Crystal & Symmetry & System & Functional & Remark & Isotropic component of the tin-119 hyperfine tensor [MHz] & Anisotropic ¹¹⁹Sn hyperfine coupling constant b (A∥ = a + 2b) [MHz] \\
\hline
rutile SnO2 & P42/mnm & Ga on Sn's site next to a vacancy of O, charge +2, spin 1/2, about Cs symmetry, nucleus: Sn with 6 O at 2.02 to 2.20 Å, 2.2 Å from the atom with the most spin & PBEsol on HSE06 geometries & the isotropic part lacks core polarization & 149 & 4.25 \\